Calculated properties

According to r²SCAN, CuAgFr₂F₆ in I4/mmm has a largest spin moment within a sphere of 1.10 μB.
At the r²SCAN level, GaVSc₂N in P4/mmm shows a largest spin moment within a sphere of 1.57 μB.